With DFT-r2SCAN, we obtain for Ir4Zn3Si in I4/mmm an elastic constant C11 of 410 GPa, an elastic constant C12 of 168 GPa, an elastic constant C13 of 184 GPa, an elastic constant C33 of 357 GPa, an elastic constant C44 of 116 GPa and an elastic constant C66 of 104 GPa.